Simulation summary

Cu2GeS2Te2Zn (space group Fmm2), neutral Zn-on-Te antisite defect (Zn_Te), 32-atom supercell, referenced to the pure elements
functional: SOGGA
remark: doubtful: it includes the strain energy of another functional's geometry
formation energy E_f: 1.53 eV

N3Ta2W (space group P-6m2), neutral N vacancy defect (Vac_N) (next to 6 Ta), 24-atom supercell, referenced to the pure elements
functional: SevenNet-l3i5 (machine-learned potential)
formation energy E_f: 3.74 eV

Fe3GaGe2 (space group P6/mmm), neutral B interstitial (B_i), 36-atom supercell, referenced to the pure elements
functional: MACE-MPA-0 (machine-learned potential)
formation energy E_f: 2.04 eV

LuB2C (space group Pbam), neutral C-on-B antisite (next to 2 B and 1 C), 32-atom cell, from the pure elements
functional: DFT-PBEsol
formation energy E_f: 1.17 eV

AlInPSb (space group P3m1), neutral P-on-Sb antisite defect (P_Sb), 36-atom supercell, referenced to the pure elements
functional: PET-OMat-S (machine-learned potential)
formation energy E_f: -0.79 eV

CuO8P2Zn2 (space group P-1), neutral O vacancy defect (Vac_O) (site 3 of 4), 26-atom supercell, referenced to the pure elements
functional: hybrid DFT (HSE06)
formation energy E_f: 4.88 eV

Nb2VCN2 (space group P3m1), neutral V vacancy (next to 6 N), 48-atom cell, from the pure elements
functional: PET-OMat-S (machine-learned potential)
formation energy E_f: 1.84 eV

V7Ir (space group I4/mmm), neutral V-on-Ir antisite, 32-atom cell, V-rich
functional: GAM
remark: doubtful: it includes the strain energy of another functional's geometry
formation energy E_f: -0.01 eV

MgPdSrZn (space group R3m), neutral Pd-on-Mg antisite defect (Pd_Mg), 32-atom supercell, referenced to the pure elements
functional: hybrid DFT (HSE06)
remark: doubtful: it includes the strain energy of another functional's geometry
formation energy E_f: -0.71 eV

AgZn2Zr (space group P4/mmm), neutral Zr-on-Ag antisite defect (Zr_Ag), 32-atom supercell, referenced to the pure elements
functional: hybrid DFT (HSE06)
remark: doubtful: it includes the strain energy of another functional's geometry
formation energy E_f: 0.34 eV

FrCuCl3 (space group C2/c), neutral Fr vacancy, 30-atom cell, from the pure elements
functional: r2SCAN+rVV10
formation energy E_f: 5.41 eV

Bi2Sb4Te9 (space group P3m1), neutral Sb vacancy defect (Vac_Sb) (site 4 of 4), 45-atom supercell, referenced to the pure elements
functional: BLYP+D3
remark: doubtful: it includes the strain energy of another functional's geometry
formation energy E_f: 1.78 eV

Ba3Sb4Sc2 (space group C2/m), neutral Ba vacancy defect (Vac_Ba) (12-fold site), 36-atom supercell, referenced to the pure elements
functional: r2SCAN+D3(BJ)
remark: doubtful: it includes the strain energy of another functional's geometry
formation energy E_f: 3.79 eV

Sc4GaAl2N7 (space group Cm), neutral N vacancy (site 3 of 7), 28-atom cell, from the pure elements
functional: MACE-MPA-0+D3(BJ) (machine-learned potential)
formation energy E_f: 2.42 eV

TaMnRuGa (space group F-43m), neutral Ta vacancy, 32-atom cell, from the pure elements
functional: DFT (r2SCAN)
remark: doubtful
formation energy E_f: -0.48 eV

WMo3C2 (space group P2), neutral C vacancy (site 4 of 4), 24-atom cell, from the pure elements
functional: PET-OMat-S (machine-learned potential)
formation energy E_f: 1.01 eV